GGA-PBEsol run on Al5Ga3N8 in C222, -1.5% uniaxial strain along [100] finished: electron effective mass m* = 0.33 m_e
revTPSS run on tetragonal Sc3Au2In in P4/mmm finished: density of states within about 0.2 eV of the Fermi energy = 0.769 states/eV per atom
GGA-PBEsol run on tetragonal SrMgLiSi2 in P4_2/mmc finished: stiffness matrix element C33 = 98.56 GPa, stiffness matrix element C44 = 49.95 GPa, polycrystalline Poisson's ratio ν (Hill average) = 0.192, polycrystalline longitudinal elastic wave velocity v_l = 6.073 km/s, isotropic aggregate V_S = 3.750 km/s, Debye characteristic temperature from elastic data = 445.3 K
HSE run on orthorhombic PbRuO3 in Pnma, at 6 GPa finished: density of states within about 0.4 eV of the Fermi energy = 0.163 states/eV per atom, electron spin polarization in an energy window around E_F = -98.01 %, maximum local spin moment = 1.220 μ_B
GGA-PBEsol run on orthorhombic VAu2 in Cmcm finished: distance from Au to its farthest first-shell neighbor = 2.836 Å
MACE-MPA-0 (machine-learned potential) run on In3Al5PAs7 in R3m finished: volume = 25 Å³ per atom
r2SCAN+D3(BJ) run on cubic BeCu3S4 in P-43m finished: volume = 16 Å³ per atom
HSE run on cubic Cs2NaNF6 in Fm-3m, at 9 GPa finished: unit-cell parameter a = 8.190 Å, ρ_calc = 5.040 g/cm3, mean NN distance = 2.065 Å, shortest Cs nearest-neighbour distance = 2.907 Å, distance from Cs to its farthest first-shell neighbor = 2.907 Å, relative volume variation = -14.21 %
HSE run on Rb2PdH6 in Fm-3m, -1% biaxial strain in the (001) plane finished: ρ_calc = 3.017 g/cm3, mean NN distance = 1.941 Å, shortest Pd nearest-neighbour distance = 1.624 Å, distance from Pd to its farthest first-shell neighbor = 1.624 Å, ε_zz (z normal to the (001) plane) = 0.788 %
rSCAN run on orthorhombic HfZrO2Se2 in Pmm2, at 2 GPa finished: calculated min. direct gap = 1.061 eV
HSE run on orthorhombic Co6GaAl5 in Cmmm, +1% biaxial strain in the (001) plane finished: volume = 11 Å³ per atom
r²SCAN run on orthorhombic Pd2AgCu3 in Fddd finished: bulk modulus = 157 GPa
vdW-DF-C09 run on rhombohedral Mn2O3 (dimanganese trioxide) in R-3 (remark: doubtful: it includes the strain energy of another functional's geometry) finished: E_form = -1.9 eV atom⁻¹ [lab value: Mn2O3 (bixbyite, Ia-3): formation enthalpy -959 kJ/mol (298 K)]
HSE run on tetragonal TiOF2 (titanium oxydifluoride) in P4/mmm (remark: doubtful: it includes the strain energy of another functional's geometry) finished: E_form = -3.4 eV atom⁻¹
PET-OMAD-S (machine-learned potential) run on tetragonal Sr4CaZn in P4/mmm finished: softest optical mode frequency at q = 0 (negative if unstable) = 39.40 1/cm
r2SCAN+SOC run on Ta2TiMoSi4 in Pmm2, +1% uniaxial strain along [010] finished: density of states within about 0.2 eV of the Fermi energy = 0.405 states/eV per atom, total energy per atom referenced to zero strain = 0.994 meV atom⁻¹, applied uniaxial stress (σ > 0 for tension) = 2.045 GPa
GGA-PBEsol run on hexagonal LaCmBr3Cl3 in P-6, +3% uniaxial strain along [11-20] finished: calculated E_gap = 2.5 eV
PET-OMat-S (machine-learned potential) run on trigonal NiAg4Al5 in P3m1, -3% biaxial strain in the (0001) plane, other dimensions held finished: total energy per atom referenced to zero strain = 19.78 meV atom⁻¹, average of the two in-plane principal stresses (tension taken as positive) = -7.214 GPa
vdW-DF2 run on Nb3Te2 in I4/mmm, -0.75% uniaxial strain along [110] finished: density of states within about 0.2 eV of the Fermi energy = 0.483 states/eV per atom
B3LYP run on corundum-type Mg4Ta2O9 in P-3c1, -1.5% biaxial strain in the (0001) plane finished: calculated E_gap = 6.4 eV
TM run on Zn2SSe in I41/amd (remark: doubtful: it includes the strain energy of another functional's geometry) finished: E_form = -0.5 eV atom⁻¹
r²SCAN run on rhombohedral MgZn6Te7 in R3m, +0.75% biaxial strain in the (11-20) plane finished: electron effective mass m* = 0.12 m_e
rev-vdW-DF2 run on orthorhombic Ge2Te3 in Pnma finished: volume = 30 Å³ per atom
GGA-PBEsol run on tetragonal Fe5Co2Sn in I4/mmm finished: volume = 12 Å³ per atom
MS0 run on wolframite nickel(II) tungstate (remark: not the ground state) finished: magnetization M = 0.3 μB per atom
GGA-PBEsol run on orthorhombic Sc6Ni2Ru3 in Immm finished: bulk modulus = 123 GPa
PBEsol+D3(BJ) run on triclinic C6H12N2Te4 in P-1 finished: E_form = 0.0 eV atom⁻¹
PET-OMat-S (machine-learned potential) run on monoclinic Fe3Pd2Pt4Ni3 in P2/m finished: bulk modulus = 129 GPa
r²SCAN run on Sc6ZnS2 in P-62m, P-62m order with 67% unlike pairs finished: calculated E_gap = 0.0 eV
r2SCAN+D3(BJ) run on monoclinic C3Cl3N3 in C2/c finished: calculated E_gap = 3.9 eV
GGA-PBEsol run on Ge2N2O in Cmc21, +2% uniaxial strain along [010] (remark: without LO-TO splitting) finished: maximum zone-center phonon frequency (no LO-TO splitting) = 882 1/cm
r2SCAN+rVV10 run on Mg2Cd2SeTe3 in Amm2 finished: median of the optical transition energies = 5.169 eV